When the reaction MoCl4* → MoCl3* + Cl* on Mo(110) precovered with 5.3 H per nm² (1.12 nm² cell) is calculated with optB88-vdW//rev-vdW-DF2 (remark: the same calculation in rev-vdW-DF2 missed its lab check on clean surfaces' barriers; the barrier may be too low, as DFT didn't follow the whole path; any barrier to entering the layer is left out), the energy of the transition state relative to the gas-phase reactant is -5.32 eV.